tetragonal ordered CdS0.2Se0.8 in I-4m2, No. 119 was studied in SOGGA, where its calculated minimum direct energy gap equals 0.593 eV.

tetragonal ScZrGa in P4/nmm, No. 129 was studied in optB86b-vdW, where its mean atomic volume equals 20.2 Å^3/atom.

monoclinic Ca2ZnH3O3F3 in Cm, No. 8 was studied in r2SCAN, where its enthalpy of formation equals -2.46 eV atom⁻¹.

rhombohedral thallium arsenic selenide in R3m, No. 160 (under 1.5 GPa pressure) was studied in HSE06, where its relative volume change equals -7.631 %.

Within HSE06, AgZnBi in C2/m is found to have a mean atomic volume of 22.9 Å^3/atom.

Ba2MgSe2Cl2 in I4/mmm was studied in r2SCAN, where its ρ_calc equals 4.088 g/cm³, its mean nearest-neighbour distance equals 2.811 Å, its a equals 5.188 Å, its cell length c equals 15.93 Å and its mean distance d_avg of the 2 nearest atoms from the Se site equals 2.594 Å.

Within PBEsol, rhombohedral KAgF6 in R-3m, No. 166 is found to have an enthalpy of formation of -1.37 eV atom⁻¹.

cubic Zr6ZnAg in Pm-3, No. 200 was studied in MACE-MPA-0 (machine-learned potential), where its compression modulus equals 92 GPa.

tetragonal HfSc3Ta4Ga4 in I4mm, No. 107 (uniaxial [100] strain of -3%) was studied in LDA, where its N(E) within ~0.4 eV of E_F equals 0.782 states/eV per atom.

tetragonal ordered ZnS0.75Se0.25 in P-4m2, No. 115 (under 16 GPa pressure) was studied in CHGNet 0.3.0 (machine-learned potential) (remark: without LO-TO splitting), where its highest optical phonon frequency at Γ equals 366 cm⁻¹.

orthorhombic ordered Mg0.75Zn0.25Se in Amm2, No. 38 ((010) in-plane biaxial strain of -1%) was studied in r2SCAN, where its E(ε) − E(0) equals 1.321 meV/atom and its mean biaxial stress (tension positive) equals -0.804 GPa.

Within r2SCAN, monoclinic TiTa2C3 in C2/m, No. 12 is found to have a N(E) within ~0.4 eV of E_F of 0.290 states/eV per atom.

1T-MoTe2 in P-3m1 (on the lattice of VTe2) was studied in rVV10, where its min. optical phonon freq. at Γ (imag. as negative) equals 110.5 cm⁻¹.

Within r2SCAN+D3(BJ), trigonal ordered Hf0.5Ti0.5S0.25Se1.75 in P3m1, No. 156 ((0001) in-plane biaxial strain of +1%) (remark: without LO-TO splitting) is found to have a highest optical phonon frequency at Γ of 316 cm⁻¹.

Within HSE06, trigonal Hf2Ti2CN3 in P-3m1, No. 164 is found to have a mean atomic volume of 10.7 Å^3/atom.

Within PET-OMAD-S (machine-learned potential), hexagonal KBC in P63/mmc, No. 194 is found to have an enthalpy of formation of 0.18 eV atom⁻¹.

Within rVV10, MgVAsO2F8 in Cm (on the lattice of MgNbVO2F8) (remark: without LO-TO splitting) is found to have a highest optical phonon frequency at Γ of 1064 cm⁻¹.

monoclinic ordered Mg1.5Zn0.5SiO4 in Cm, No. 8 (uniaxial [001] strain of +1%) was studied in HSE06+BSE, where its binding energy of the lowest zero-momentum exciton equals 0.666 eV and its n at 589 nm including e–h interaction equals 1.853.

Within r2SCAN, rhombohedral ordered Ga0.5Al0.5As0.25Sb0.75 in R3m, No. 160 is found to have a calculated band-gap energy of 0.00 eV.

orthorhombic ordered Hf0.5Ti0.5SiO4 in C222, No. 21 was studied in r2SCAN, where its maximum distance from Hf to its first-shell neighbors equals 2.116 Å.

tetragonal Cs2MgI2Cl2 in I4/mmm, No. 139 (uniaxial [100] strain of -2.25%) was studied in PBEsol, where its static dielectric constant ε_0 equals 10.1.

rock-salt ScN in Fm-3m (+4.5% uniaxial strain along [111]) was studied in HSE06, where its calculated minimum direct energy gap equals 1.867 eV, its E(ε) − E(0) equals 30.93 meV/atom and its uniaxial normal stress (compression negative) equals 19.56 GPa. In experiments on unstrained ScN (rock-salt, Fm-3m), the smallest direct gap is 2.1 eV.

Within r2SCAN+D3(BJ), trigonal lithium monosilicide in P3m1, No. 156 (remark: doubtful) is found to have a cell length c of 5.504 Å.

Within HSE06, monoclinic ordered K0.4Na0.6H in C2/m, No. 12 is found to have a compression modulus of 18 GPa.